Calculated properties

Formula	Space group	Functional	Electron-phonon interaction constant λ
AuMoZr<sub>2</sub>	P4/mmm	linear response in PBEsol	0.56
ThYLa<sub>6</sub>	P4/mmm	linear response in PBEsol	1.52
ZrSiTe	P4/nmm	linear response in PBEsol	0.09
ThSe	Fm-3m	linear response in PBEsol	0.33
BiRuTh	F-43m	linear response in PBEsol	1.92
AlCa<sub>2</sub>SiH<sub>2</sub>	R3m	linear response in r2SCAN	0.30
Na<sub>2</sub>B<sub>3</sub>C<sub>3</sub>	P-62m	linear response in PBEsol	1.00
SnTh<sub>2</sub>Te	R-3m	linear response in PBEsol	0.34
BiSrBaSb<sub>2</sub>	Imm2	linear response in PBEsol	1.12
germanium arsenide	I4mm	linear response in PBEsol	0.47
Au<sub>2</sub>Ba	P6/mmm	linear response in PBEsol	0.30
Ra2Pd2Ag	Immm	linear response in PBEsol	0.30